Simulation summary

SevenNet-l3i5 (machine-learned potential) gives trigonal MgTe₂Zn (No. 162) (remark: doubtful: the cell and its end members may not have kept one structure) an energy of mixing from MgTe and ZnTe in the P63/mmc structure of 11.42 meV/atom.